Calculations on WC-type NbN with rev-vdW-DF2 yield a D(E) averaged from about 0.4 eV below to about 0.4 eV above EF of 0.155 states/eV per atom.
With OFR2, we obtain for a neutral yttrium-on-tin antisite defect in YAlSn2 (P4/mmm) (32-atom cell) a D(E) averaged from about 0.4 eV below to about 0.4 eV above EF of 0.500 states/eV per atom.
With PBEsol, we obtain for Cs2TaBr4I2 (I4/mmm) a D(E) averaged from about 0.4 eV below to about 0.4 eV above EF of 0.737 states/eV per atom, a Hill-averaged shear modulus GH of 6.55 GPa, a Hill Young's modulus EH of 16.56 GPa, a C11 of 21.62 GPa, a C12 of 5.29 GPa and a C13 of 8.61 GPa.
Calculations on a tin dopant on an aluminum site in SrAlSi2 (P-3m1) (5.56% Sn) with PBEsol yield a D(E) averaged from about 0.4 eV below to about 0.4 eV above EF of 0.236 states/eV per atom.
Calculations on La2PdZnAs2O2 (P-4m2) with rVV10+U yield a D(E) averaged from about 0.4 eV below to about 0.4 eV above EF of 0.396 states/eV per atom.
With r²SCAN, we obtain for NbW4Mo5 (P4/mmm) a D(E) averaged from about 0.4 eV below to about 0.4 eV above EF of 0.490 states/eV per atom.
Calculations on a niobium dopant on a copper site (site 2 of 2) in Cu3AsSe4 (I-42m) (1 in 15) with r²SCAN yield a D(E) averaged from about 0.4 eV below to about 0.4 eV above EF of 0.366 states/eV per atom.
Calculations on Hf8C3N2 (C2/m) with r2SCAN+SOC yield a D(E) averaged from about 0.4 eV below to about 0.4 eV above EF of 0.379 states/eV per atom.
Calculations on Al2VO5 (Cmcm) with vdW-DF-cx yield a D(E) averaged from about 0.4 eV below to about 0.4 eV above EF of 0.321 states/eV per atom, a spin polarization near the Fermi level of 98.91 % and a largest on-site spin moment of 0.951 μB.
With OFR2, we obtain for the neutral nitrogen self-interstitial in Zr7C3N4 (C2/m) (42-atom cell) a D(E) averaged from about 0.4 eV below to about 0.4 eV above EF of 0.262 states/eV per atom.
With LDA, we obtain for a nitrogen dopant on a sulfur site (next to 1 Mg and 3 Ti) in Mg2ScTi3S8 (R-3m) (1 in 16) (remark: doubtful: the average over energy may be far from the value at the Fermi level itself, and can even change the other way) a D(E) averaged from about 0.4 eV below to about 0.4 eV above EF of 0.625 states/eV per atom.
Calculations on Cu2GeSTe2 (Cm) with HSE06 yield a D(E) averaged from about 0.4 eV below to about 0.4 eV above EF of 0.193 states/eV per atom.
Calculations on a neutral C interstitial in Ba3Ta2O7 (I4/mmm) (24-atom cell) with PBEsol yield a D(E) averaged from about 0.4 eV below to about 0.4 eV above EF of 0.218 states/eV per atom.
Calculations on a gallium dopant on an antimony site in Hf2GeSb (R3m) (1 in 13) with PBEsol yield a D(E) averaged from about 0.4 eV below to about 0.4 eV above EF of 0.551 states/eV per atom.
Calculations on TiMoGe4 (C2/m) with r2SCAN+SOC yield a D(E) averaged from about 0.4 eV below to about 0.4 eV above EF of 0.359 states/eV per atom.
Calculations on PdCuIn4 (I422) with r²SCAN yield a D(E) averaged from about 0.4 eV below to about 0.4 eV above EF of 0.369 states/eV per atom.
Calculations on Mn substituting for Al (next to 6 Al and 6 Ti) in TiAl2 (I41/amd) (12.5% Mn) with PBEsol yield a D(E) averaged from about 0.4 eV below to about 0.4 eV above EF of 0.616 states/eV per atom, a spin polarization near the Fermi level of -5.80 %, a cell spin magnetic moment of 1.826 μB and a largest on-site spin moment of 2.233 μB.
With r²SCAN, we obtain for a neutral O interstitial in Hf3Pd4Ge2Si2 (C2/m) (33-atom cell) a D(E) averaged from about 0.4 eV below to about 0.4 eV above EF of 0.305 states/eV per atom.
Calculations on ordered La4As2.5P0.5 (I-4) with r²SCAN yield a D(E) averaged from about 0.4 eV below to about 0.4 eV above EF of 0.843 states/eV per atom.
Calculations on a neutral vacant gallium site (site 2 of 3) in Sr2Au3Ga4Bi (P-4m2) (30-atom cell) with r2SCAN+D4 yield a D(E) averaged from about 0.4 eV below to about 0.4 eV above EF of 0.394 states/eV per atom.
With OFR2, we obtain for a chromium dopant on an iron site (site 3 of 6) in Fe6Co2Pd3Ni (P4mm) (16.7% Cr) a D(E) averaged from about 0.4 eV below to about 0.4 eV above EF of 0.843 states/eV per atom, a spin polarization near the Fermi level of -37.74 %, a cell spin magnetic moment of 18.47 μB and a largest on-site spin moment of 2.924 μB.
Calculations on Ta3Au (P4/mmm) with AM05 yield a D(E) averaged from about 0.4 eV below to about 0.4 eV above EF of 0.893 states/eV per atom.
Calculations on a cadmium dopant on a copper site (site 2 of 4) in Ni2Cu4Al (R3m) (25% Cd) with r²SCAN yield a D(E) averaged from about 0.4 eV below to about 0.4 eV above EF of 0.603 states/eV per atom, a spin polarization near the Fermi level of -37.06 %, a cell spin magnetic moment of 0.717 μB and a largest on-site spin moment of 0.625 μB.
Calculations on Ca2Cu3InGa4 (P-4m2) with PBEsol yield a D(E) averaged from about 0.4 eV below to about 0.4 eV above EF of 0.387 states/eV per atom.